Simulation summary

Compound	Symmetry	System	Functional	Remark	Result
α-cristobalite SiO2(101) with 4.9 single silanols per nm²	-	F atom (bonded to Nb) of intact adsorbed NbF5, coverage 0.61 per nm²	HSE06 ΔSCF on r2SCAN+rVV10 geometries	not checked against measurements	core-level F 1s binding-energy shift relative to F bonded to Nb in gaseous NbF$_{5}$, a mean over 5 such atoms -0.70 eV
non-crystalline Ga-Zn oxide of metal composition Ga:Zn = 1:2	-	Ga atom (bonded to 4 O; 2.61 Å from the defect) at interstitial H (charge -1; as a hydroxyl; nearest metals Zn at 2.4 Å, Ga at 2.6 Å, Zn at 2.6 Å, Ga at 2.6 Å and Zn at 3.0 Å)	HSE06 on r2SCAN geometries	such values missed their lab check; a learned potential made the glass; metals trap two of the electrons, and in HSE06 such forms are almost never as stable as charge +1	quadrupole interaction constant C_Q of the ⁷¹Ga nucleus 15.9 MHz
Mo in place of one Co atom 1.9 Å below the Co/Si-terminated CoSi2(110) surface	-	Mo relaxes off the site	r2SCAN+rVV10 on rescaled rev-vdW-DF2 geometries	the same calculation in rev-vdW-DF2 missed its lab check on pure metals; metastable, as the impurity lies lower away from the site	formation energy of substitutional Mo on the Co site, referenced to solid Mo and ferromagnetic solid Co 1.68 eV
a-InGaZnO (In:Ga:Zn = 2:3:1)	-	O atom (bonded to 2 In and 2 Ga; 2.86 Å from the defect) at an O vacancy holding two H (charge 0; as two H on metals; the missing O was bonded to 1 In and 2 Ga; nearest metals Ga at 1.8 Å, In at 2.2 Å, Ga at 2.4 Å, Ga at 3.4 Å and Ga at 3.8 Å)	r²SCAN	such values missed their lab check; a learned potential made the glass	nuclear quadrupole coupling constant C_Q of ¹⁷O -3.53 MHz; quadrupolar asymmetry parameter η$_{Q}$ 0.85
interstitial H in amorphous In2O3 (in cells of 150 atoms)	-	S2 (150-atom structural model)	r²SCAN	a learned potential made the glass; not checked against measurements; the RPA puts such levels lower in energy	(+1/-1) transition level below the conduction band minimum (most stable site for each charge state, hydride only for charge -1) -1.60 eV
one adsorbed zirconium atom at a step with a triangular microfacet (B type) on the (111) surface of iridium	-	-	PBEsol	the same calculation in r2SCAN+rVV10 missed its lab check on barriers	upper-terrace surface diffusion activation energy, hop mechanism 0.359 eV; energy barrier for hops parallel to the step, at its lower edge 0.548 eV; step-down diffusion barrier via the hopping mechanism, relative to the upper-edge site 0.800 eV; saddle-point energy for hopping down the step relative to the terrace-diffusion saddle point 0.545 eV; step-down diffusion barrier via atomic exchange, relative to the upper-edge site 0.788 eV; Ehrlich–Schwöbel barrier via atomic exchange (saddle-point energy at the step minus that on the terrace) 0.533 eV
the aqueous cleavage of the Ge-O bond of GeH(GeH3)2-OH (a cluster model of germanium) by H3PO4	-	3 further explicit waters, etchant at 1 mol/L, associative path	LC-ωPBE-D3(BJ)/SMD//B3LYP-D4	this method missed its lab check; the change with temperature is unreliable; rough, as its top isn't a saddle	log10 of the Eyring rate constant per bond (s⁻¹) at 80 °C and 1 M etchant 4.3; log10 of the Eyring rate constant per bond (s⁻¹) at 160 °C and 1 M etchant 4.1
Si2N2O	-	recoiling O atom, sinoite structure, axes c < b < a, bonded to 2 Si, 200-atom cell at 0 K, kicked about 3° off the line of one of its bonds, towards that neighbour, 3° from pointing at a bonded neighbour, 84° from the c axis, on a line that passes 0.1 Å from the Si atom 1.6 Å ahead, one trajectory after a recoil of 51.4 eV	r2SCAN molecular dynamics	the pseudopotentials are a few % off in the closest collision	ΔE$_{pot}$ at 27.65 fs (relative to the pristine crystal) 21.41 eV; ΔE$_{pot}$ at 42.01 fs (relative to the pristine crystal) 34.81 eV; ΔE$_{pot}$ at 63.47 fs (relative to the pristine crystal) 39.57 eV; ΔE$_{pot}$ at 92.6 fs (relative to the pristine crystal) 39.75 eV; ΔE$_{pot}$ at 140.19 fs (relative to the pristine crystal) 35.35 eV; ΔE$_{pot}$ at 210.32 fs (relative to the pristine crystal) 32.78 eV
gas-phase ligand-exchange reaction SiH$_{2}$I$_{2}$ + SiCl(CH$_{3}$)$_{3}$ → SiH$_{2}$ClI + SiI(CH$_{3}$)$_{3}$	-	-	CCSD(T)//ωB97X-D3(BJ)	not checked against measurements; its basis overbinds saddles with such heavy atoms, so the barrier is probably too low	enthalpy barrier at 298 K with respect to the free reactants on the singlet potential energy surface 171.3 kJ/mol
Si$_{0.5}$Ge$_{0.5}$(100)(2×1) with two Cl per dimer (one on each atom)	-	etch step (*Si)2SiCl2 + HCl(g) → (*Si)SiCl3 + *SiH (HCl breaking the Si-Si back bond; once the site has reacted with 1 HCl), attack on the 2.38 Å bond of Si, initial distances to Cl, Cl, Si and Si of 2.06, 2.07, 2.36 and 2.38 Å respectively, 1.22 nm² slab cell	HSE06-D3(BJ)//r2SCAN+rVV10	r2SCAN+rVV10 missed its lab check on barriers; includes the strain of a crowded layer; one random arrangement of the alloy; other bonds change too	energy barrier from the adsorbed reactants to the transition state 1.84 eV; E(TS) − E(separated reactants) 1.66 eV; E$_{a}$,rev 0.77 eV; overall reaction barrier, taken as the greatest climb from any state to one after it 1.84 eV
zinc-blende AlP	F-43m	interstitial Ag	HSE06	-	shortest Ag–P bond length, q = +1 2.45 Å
Hf(OH)$_{3}$-NH$_{2}$ + H2O reaction (aq, Hf–N cleavage, cluster model of oxidized Hf nitride surface)	-	pure-water hydrolysis, 3 explicit water molecules added	r2SCAN-D4/SMD//B3LYP-D4	this method missed its lab check; includes the metal's uptake of water; the metal may hold too few waters	G(reactant complex) − G(separated reactants) at 25 °C -122.5 kJ/mol; free energy barrier to Hf–N bond breaking measured from the isolated reactants at 25 °C -75.8 kJ/mol; Gibbs free energy of the product complex relative to the separated reactants at 25 °C -112.7 kJ/mol